First-principles data

When Ag₂Sc₂USe₆ [No. 12] is calculated with r2SCAN+rVV10, the ΔEf is -1.32 eV/atom. When MgPtIn [No. 189] is calculated with DFT-r2SCAN, the ΔEf is -0.64 eV/atom. When Ca₂In₄Sn₃ [No. 12] is calculated with DFT-r2SCAN, the ΔEf is -0.29 eV/atom. We ran DFT-r2SCAN on BiTiTaO6 [P-31c] and found that its ΔEf is -2.71 eV/atom. When PtAg₅ [No. 65] is calculated with DFT-r2SCAN, the ΔEf is -0.02 eV/atom. When CdMnSnS4 [Imma] is calculated with DFT-r2SCAN, the ΔEf is -0.74 eV/atom. We ran DFT-r2SCAN on Y5Ni2Te [I4/mcm] and found that its ΔEf is -0.58 eV/atom. We ran DFT-r2SCAN on Cu₁₂GaAl₃ [No. 123] and found that its ΔEf is -0.17 eV/atom. When Ba₃CuU₂S₉ [No. 8] is calculated with r2SCAN+rVV10, the ΔEf is -1.77 eV/atom. When BaSnB₁₂ [No. 225] is calculated with DFT-r2SCAN, the ΔEf is -0.15 eV/atom. We ran r2SCAN+U on Mn₃OF₈ [No. 2] and found that its ΔEf is -2.56 eV/atom. We ran DFT-r2SCAN on CoPd₅Se [No. 123] and found that its ΔEf is -0.12 eV/atom. When K2TiF6 [Fm-3m] is calculated with DFT-r2SCAN, the ΔEf is -3.50 eV/atom. We ran r2SCAN+rVV10 on KPu₄Br₈ [No. 166] and found that its ΔEf is -1.75 eV/atom. We ran r2SCAN+rVV10 on Cs₂RuBr₂Cl₄ [No. 139] and found that its ΔEf is -1.48 eV/atom. We ran DFT-r2SCAN on YPt₂Ge [No. 62] and found that its ΔEf is -1.10 eV/atom. We ran DFT-r2SCAN on La4Co2Sn5 [C2/m] and found that its ΔEf is -0.66 eV/atom. We ran r2SCAN+rVV10 on K₂YSbTe₄ [No. 10] and found that its ΔEf is -1.14 eV/atom. When In₃AlF₆ [No. 71] is calculated with DFT-r2SCAN, the ΔEf is -2.59 eV/atom. We ran DFT-r2SCAN on Ac₃UO₆Cl₃ [No. 176] and found that its ΔEf is -3.51 eV/atom. When YFeO₃ (yttrium orthoferrite) [No. 12] is calculated with r2SCAN+U, the ΔEf is -2.75 eV/atom. When VMnRuZn [No. 216] is calculated with DFT-r2SCAN, the ΔEf is -0.23 eV/atom. When C₁₄H₁₆Cl₂PtS₂ [No. 2] is calculated with r2SCAN+rVV10, the ΔEf is -0.11 eV/atom. We ran DFT-r2SCAN on Mg₄Ir₇Si₆ [No. 229] and found that its ΔEf is -0.66 eV/atom.